DFT results

the reaction MoO2(acac)2* → MoO2(acac)* + acac* on Mo(110) precovered with 24.0 B per nm² (1.75 nm² cell, acac: acetylacetonate) was studied in r2SCAN+rVV10//rev-vdW-DF2 (remark: the same calculation in rev-vdW-DF2 missed its lab check on clean surfaces' barriers; the search may have missed a lower arrangement of the layer; the saddle is mainly another motion than the bond's breaking; it binds differently on the clean surface), where its energy of the transition state less that on the clean surface, both relative to the gas equals 4.58 eV.

Within RPBE//rev-vdW-DF2, the surface reaction NH<sub>3</sub>(ad) → NH<sub>2</sub>(ad) + H(ad) on ethylbenzene-modified Ru(10-15) (1.8 molecules nm⁻²) (1.69 nm² cell, PhEt: ethylbenzene) (remark: the clean surface's cell may differ in width) is found to have an energy of the transition state less that on the clean surface, both relative to the gas of 0.59 eV.